According to PBEsol, L11 PtPd has a cell volume per atom of 14.7 Å³ per atom.

According to PBEsol, Ag2PbSnS4 (C2/m) has a cell volume per atom of 20.2 Å³ per atom.